DFT results

[r2SCAN meta-GGA] beta-trisilicon tetranitride, Si_N–Hf_Si complex (remark: Hf_Si–Si_N(+3) may not be converged): metastable ε(+3/+2) − E_v = 1.18 eV
[HSE06 hybrid DFT] ordered Hf₀.₅Zr₀.₅O₂ [Pc, #7], Si_Hf defect, ordered alloy structure (remark: some electrons of Si_Hf(-2) may be the host's own; shallow levels aren't counted): minimum stable charge = -2 e
[r2SCAN meta-GGA] ZnPt(CN)4 [P42/mcm], (111) surface, ending in half a plane of Pt over ZnCN: occupied surface-state energy relative to the VBM = 2.53 eV, surface LUMO depth below the bulk conduction band minimum = 1.78 eV, isotropic surface stress f (tensile positive) = -0.4 N/m
[r2SCAN+rVV10] Ca₂Sb₂S₅ [P2₁/c, #14], self-trapped hole polaron (remark: no self-trapped carrier was found): polaron self-trapping energy = 0.00 eV
[r2SCAN meta-GGA] Sr3AlO4F [I4/mcm], (100) surface, ending in Sr over 2 O, from the bulk band edges: IP = 4.22 eV
[HSE06 hybrid DFT] SnCd₂GeP₄(001) slab [I4̄, #82], outermost layer a half layer of P, subsurface CdGe, from the bulk band edges: IP = 5.74 eV
[r2SCAN meta-GGA] V₄Ba₁₂O₁₉(001) slab [C2/m, #12], outermost layer Ba, subsurface Ba₂O and, on the other side, outermost layer 2 O, subsurface 2 O and Ba₂V₂O₂: mean surface excess energy per unit area = 0.59 J/m2, mean direction-averaged surface stress (tensile positive) = 0.1 N/m
[r2SCAN with HSE06 band edges] MoHfMgO₆ [P4₂nm, #102], V_O defect, Wyckoff position 4c at (0.21, 0.21, 0.17), growth conditions giving the defect its lowest formation energy (remark: further charges may be stable): E_form (E_F at midgap) = -0.48 eV